Computed values

Compound, System, Method, Remark, Result
sixfold-coordinated site on the α-AlF3 (01-12) surface, "ligand transfer F* + SiHCl(CH3)2 → Cl* + SiHF(CH3)2, which hands Cl to a top Al atom (originally bonded to 6 F), simulation cell with a 1.92 nm² cross-section parallel to the surface", r2SCAN+rVV10, -, "d_Cl-Al (new bond, product) 2.14 Å"
bare amorphous Al2O3, "ligand transfer O* + CCl4 → O-CCl3* + Cl*, which hands Cl to a top Al atom (originally bonded to 3 O), 1.11 nm² cell", r2SCAN+rVV10, one patch of a glass that a learned potential made, "d_Cl-Al (new bond, product) 2.12 Å; d_C-O (new bond, product) 1.34 Å"